First-principles data

compound, theory, areal energy density of the interface [J m-2]
"film of Pt2Si on Si (100), with segregated Sb", r2SCAN meta-GGA, 0.70
film of SrVO3 on diamond (110), r2SCAN meta-GGA, 3.37
ScZn on 6H-SiC(000-1), r2SCAN meta-GGA, 1.62
film of RhSi on GaAs (100), r2SCAN meta-GGA, 1.33
film of NiAs on SiGe (100), r2SCAN meta-GGA, 0.83
film of ErSi on Cd2SeTe (001), r2SCAN meta-GGA, -1.16
film of V2C on CdS (0001), r2SCAN meta-GGA, 0.50
Ca on CdS(000-1), r2SCAN meta-GGA, -4.98
film of YTe on α-Ga2O3 (0001), r2SCAN meta-GGA, -3.33
film of HfSi2 on AlN (0001), r2SCAN meta-GGA, 1.89
ScPd3 on AlN(0001), r2SCAN meta-GGA, 1.63
BePd on GaN(10-10), r2SCAN meta-GGA, 1.48
PdSb on 4H-SiC(000-1), r2SCAN meta-GGA, 1.35
film of ScRh on H-terminated diamond (111), r2SCAN meta-GGA, 0.74
film of Zr3Ga2 on c-BN (001), r2SCAN meta-GGA, 3.19
film of Rh2Sn on InGaP2 (110), r2SCAN meta-GGA, 0.21